DFT results

| Formula | Case | Method | Remark | Binding energy (positive if bound) relative to interstitial F 0.9 Å into the amorphous HfO2 (Fermi level at the CBM of monolayer WS2) [eV] |
|---|---|---|---|---|
| sulfur-vacancy–fluorine complex near the interface of amorphous-HfO2-capped monolayer WS2 | interface 1, 1.5 Å deep in the monolayer WS2 | HSE06+D3(BJ) | one site in one model; includes a wider rearrangement of the stack; its depth differs with its charge; not checked against measurements | -1.15 |